Pt in place of one Cu atom 1.0 Å below the Al-terminated θ-CuAl2(001) surface was studied in rev-vdW-DF2, where its perpendicular height of platinum measured from the outermost atoms of the clean surface equals -0.87 Å, its off-center displacement of Pt equals 0.11 Å, its nearest-neighbor Pt–Al distance equals 2.53 Å, its nearest-neighbor Pt–Cu distance equals 2.61 Å, its net Bader charge of Pt equals -3.49 e and its maximum host-atom displacement equals 0.13 Å. An O atom (neighbours Ga at 1.83 Å (which has 4 O), In at 2.10 Å (5 O), In at 2.30 Å (5 O)) in a-InGaZnO4 obtained at a quenching rate of 270 K ps⁻¹ (defect-free, quenched sample 3) was studied in LAK ΔSCF on r²SCAN geometries (remark: not checked against measurements; a learned potential made the glass), where its O 1s binding energy relative to the average for oxygen in the defect-free film equals -0.16 eV. Within rev-vdW-DF2, surface-bound MoO2(NH3)Cl2 on (001)-oriented, Mo/N-terminated beta-phase Mo2N (remark: this method missed its lab check) is found to have a formation energy E_f with respect to solid molybdenum and gaseous HCl, NH3, H2O and H2 of -7.06 eV. w-ZnO:Ca with Ca at 8.33% of cation sites ((0001) film at -2% biaxial strain, one quasi-random Zn44Ca4O48 cell, single domain) was studied in r²SCAN+rVV10 (remark: this method missed its lab check), where its d33,f along the film normal equals 5.09 pm/V. Within CCSD(T) with measured sublimation enthalpies and rev-vdW-DF2's formation energy of the solid, the reaction 2 NiCp2(g) + SiH4(g) → Ni2Si(s) + 4 CpH(g) is found to have a ΔH_298K for the reaction of -2.16 eV. O2* on Rh(111) was studied in r²SCAN+rVV10//rev-vdW-DF2 (remark: the same calculation in rev-vdW-DF2 missed its lab check on binding energies; some starts fell apart, so it may be short-lived; the slab's lower magnetic state isn't used), where its harmonic ΔG_ads at 200 °C, 10 Pa equals -0.49 eV, its harmonic ΔG_ads at 300 °C, 10 Pa equals -0.24 eV and its harmonic ΔG_ads at 400 °C, 10 Pa equals 0.00 eV. Interstitial N paired with substitutional F on the O site in monoclinic HfO2 in P21/c, No. 14 (charge 0, on the O site with 3 Hf at 2.04 to 2.14 Å, atom: N with 1 O at 1.51 Å and 3 Hf at 2.10 to 2.15 Å, part of the defect) was studied in r2SCAN, where its ground-state Bader charge of N equals -0.93 e. Within r²SCAN+rVV10, wurtzite AlN with 16.7% Zn and 16.7% Hf on the cation sublattice ((0001) film at -2% biaxial strain, one quasi-random Al32Zn8Hf8N48 cell) is found to have a mean Born effective charge of Al, ⊥ c of 2.63 e, a mean Z*zz of Al (z ∥ c) of 2.74 e, a mean Born effective charge of Zn, ⊥ c of 1.78 e, a mean Z*zz of Zn (z ∥ c) of 1.94 e, a mean Born effective charge of Hf, ⊥ c of 3.66 e and a mean Z*zz of Hf (z ∥ c) of 3.96 e. Within r²SCAN-D4//ωB97X-D3(BJ), the gas-phase dissociation GaMe3(CO) → GaMe2(CO) + CH3 (remark: not checked against measurements) is found to have a BDE at 0 K of 2.49 eV. the gas-phase dissociation CoCp(NH3) → Co(NH3) + Cp was studied in r²SCAN-D4//ωB97X-D3(BJ) (remark: not checked against measurements; a ground state's spin is unsure), where its BDE at 0 K equals 3.52 eV. Within HSE06, interstitial O paired with a substitutional Zn dopant in c-Si (charge -1, spin 1/2, about Cs symmetry, nucleus: Si with 3 Si at 2.33 to 2.36 Å and 1 Zn at 2.36 Å, 3.46 Å from the atom with the most spin) is found to have a Voronoi spin population of the atom of 0.148 electrons, a s-orbital spin population in the atom's PAW sphere of 0.015 electrons, a PAW-sphere p spin population of the atom of 0.054 electrons and a d-orbital spin population in the atom's PAW sphere of 0.003 electrons. One H2O molecule in organosilicate glass (SiCOH) with two methyl groups to three Si (modelled as Si27C18O45H54) (at one cell's bottleneck, centred 2.19 Å from the nearest atom of the undisturbed glass, closest contact H to H 2.23 Å) was studied in PBE0-D3(BJ) on r²SCAN+rVV10 geometries (remark: not checked against measurements; the glass is a bond-switching model; a lower path may be missing; the top is approximate, as no saddle converged), where its permeation barrier (highest point on the lowest-barrier path through the glass, relative to the free gas) equals -0.21 eV and its energy barrier for diffusion along the easiest path through the glass (highest point minus lowest-energy site) equals 0.23 eV. Within HSE06, adsorbed Ni atom (Ni_ad) on free-standing monolayer 1T-PtS2 (remark: the same atoms are lower as another defect; such sites, shapes and spins missed their lab check) is found to have a nearest-neighbour Ni–S distance in charge state -1 of 2.20 Å, an out-of-plane height of Ni above the monolayer's outer atomic plane in the -1 charge state of 0.40 Å and a QB(Ni) at q = -1 of 0.56 e. Within r²SCAN+rVV10, polar orthorhombic (Pca21) HfO2 with Ce on 6.25% of the cation sites ((001) film at +3% biaxial strain, one quasi-random Hf30Ce2O64 cell, single domain, axis 1 the long one and 3 along the polarization as counted from fluorite) (remark: not checked against measurements) is found to have an elastic modulus C44 of 85 GPa, an elastic modulus C55 of 52 GPa and an elastic modulus C66 of 92 GPa. One HF molecule in amorphous SiO2 of low density (at one cell's bottleneck, centred 2.9 Å from the nearest atom of the undisturbed glass, closest contact H to O 2.25 Å) was studied in transition-state theory on r²SCAN+rVV10 (remark: not checked against measurements; the glass is a bond-switching model; a lower path may be missing; uncertain by an order of magnitude or more; a real film may be far more permeable), where its log₁₀ gas permeability in mol·m/(m²·s·Pa), that cell, dilute limit, 200 °C equals -11.1, its log₁₀ gas permeability in mol·m/(m²·s·Pa), that cell, dilute limit, 400 °C equals -11.7 and its log₁₀ gas permeability in mol·m/(m²·s·Pa), that cell, dilute limit, 900 °C equals -12.1. Within harmonic transition-state theory on optB88-vdW//rev-vdW-DF2, the decomposition of surface-bound CH2CH to surface-bound CH2C and hydrogen adatom on Cu(111) (remark: the same calculation in rev-vdW-DF2 missed its lab check on barriers) is found to have a log10 of the forward rate constant in s⁻¹ at 200 °C of 3.6, a log10 of the forward rate constant in s⁻¹ at 300 °C of 5.3, a log10 of the forward rate constant in s⁻¹ at 400 °C of 6.4 and a log10 of the site-normalized backward rate constant in s⁻¹ at unit coverages, 300 °C of 7.2. a C vacancy near the interface of SiO2 on 4H-SiC(11-20) (6.8 Å into the 4H-SiC from interface 2, at a site bonded to 4 Si) was studied in HSE06 (remark: one site in one model; a metastable level; this method missed its lab check), where its E(-1/-2) − EV, with EV of amorphous SiO2 equals 4.85 eV and its separation between the amorphous SiO2 conduction-band edge and the -1/-2 trap level, EC − Et equals 2.62 eV. Within r²SCAN+rVV10, vacancy-compensated Dy-doped Pca2₁ Hf0.5Zr0.5O2, Dy on 6.25% of cation sites and vacancies on 1.56% of O sites (stress-free, one quasi-random Hf15Zr15Dy2O63 cell, uniform polarization reversal with the polar and spacer layers swapping roles) (remark: not checked against measurements) is found to have a ferroelectric switching energy barrier of 48.5 meV per formula unit, a total energy change on polarization reversal with the dopant configuration frozen of 17.1 meV per formula unit and a spontaneous polarization Ps (half the switched charge along c) of 48.7 μC/cm2. an isolated neutral O–Hf atom pair (lowest electronic state found, classical scattering by the repulsive part of the potential, by centre-of-mass energy) was studied in scalar-relativistic PBE0 (remark: not checked against measurements), where its momentum-transfer cross section at 100 eV equals 2.70 Å², its momentum-transfer cross section at 300 eV equals 1.70 Å², its momentum-transfer cross section at 1000 eV equals 0.900 Å² and its momentum-transfer cross section at 3000 eV equals 0.438 Å². thermal ALD of Al3Ti on Al-terminated Al3Ti(110) from Ti(CH3)2Cp2, then AlCl3, then H2 (doses: 10 Pa for 2 s then 100 Pa for 10 s then 100 Pa for 10 s, with 5 s purges) was studied in a mean-field microkinetic model on optB88-vdW//rev-vdW-DF2 (worse than guessing on published processes) (remark: this model missed its lab check; the model has no sink for the precursor's carbon, so any that stays limits growth; saturation is unsure, as dense layers rebuild the surface; etching, with solid TiC favoured; that may be false, as this functional puts deposition too far uphill; the amount may depend on the film's assumed reach), where its net Al gain per ALD cycle at a substrate temperature of 300 °C equals -7.9 atoms/nm² and its net Ti gain per ALD cycle at a substrate temperature of 300 °C equals -2.6 atoms/nm². Within transition-state theory on optB88-vdW//r²SCAN+rVV10, the reaction O-H* + MoOF4 → O-MoOF3* + HF at a full inhibitor layer of acetylacetone (enol) (bound by Hacac + OH* → C5H7O2* + H2O; 3.6 per nm²), less one molecule per cell, on OH-terminated amorphous Al2O3 (7.2 OH nm⁻²) (1.11 nm² cell, gas at 10 Pa) (remark: not checked against measurements; from a constrained structure, not a true saddle; one patch of a glass that a learned potential made; the slab has a lower form; the top may be a constrained point on the way into the layer; with estimated vibrations) is found to have an Arrhenius activation energy of the reaction from the adsorbed state at 400 °C of 0.71 eV, a base-10 logarithm of the unimolecular rate constant from the adsorbed state in s⁻¹ at 400 °C of 7.9, a log10 of the back-reaction rate constant in s⁻¹ at 400 °C of 5.1 and a log10 of the reactive uptake coefficient at 400 °C of -1.5. A La vacancy defect in hexagonal La2O3 in P-3m1, No. 164 (net spin 1 μB at charge 0 and 0 μB at charge -1, in a metastable form at charge -1) was studied in HSE06 (remark: the same atoms are lower as another defect; such values missed their lab check), where its effective harmonic phonon energy of the q = 0 potential energy curve in the 0/-1 configuration coordinate diagram equals 25 meV, its relaxation energy in charge state -1, from the equilibrium geometry of charge state 0 equals 1.55 eV, its Huang–Rhys factor in charge state -1, starting from the geometry of charge state 0 equals 49, its effective harmonic phonon energy of the q = -1 potential energy curve in the 0/-1 configuration coordinate diagram equals 28 meV and its luminescence band width at 0 K for capture of an electron by the defect with charge 0 equals 0.54 eV. Within scalar-relativistic LDA, an isolated neutral Mn–Sb atom pair (lowest electronic state found, classical scattering by the repulsive part of the potential, by centre-of-mass energy) (remark: not checked against measurements) is found to have a momentum-transfer cross section at 100 eV of 4.46 Å², a momentum-transfer cross section at 300 eV of 2.78 Å², a momentum-transfer cross section at 1000 eV of 1.46 Å² and a momentum-transfer cross section at 3000 eV of 0.774 Å². the transition state of the gas-phase reaction MoH2Cp2 + Si(O)(OSiH3)2 → MoH(OSiH(OSiH3)2)Cp2 (singlet path; second reactant: a molecular model of a silanone, which is an Si=O; surface modeled: silica) was studied in ωB97X-D3(BJ), where its imaginary-mode wavenumber (magnitude) equals 409 cm-1, its d(Mo–Si) of the additional bond between the reactants equals 3.06 Å, its Mayer bond order of the additional Mo–Si bond between the two reactants equals 0.20 and its Σq_Hirshfeld (atoms of reactant 1) equals 0.55 e.